Simulation summary

compound & space group & theory & result \\
\hline
Ba2MoN4Zn & Pmmn & r2SCAN+SOC & spin-splitting energy ΔE (VB) 0.00 meV; valence-band spin-splitting coefficient α 0.00 eV Å; energy separation of the spin-split conduction bands 0.00 meV; coefficient α of the linear-in-k spin splitting in the conduction band 0.00 eV Å \\
Al2As2CaO7 & R32 & r2SCAN+SOC & spin-splitting energy ΔE (VB) 0.00 meV; energy separation of the spin-split conduction bands 6 meV \\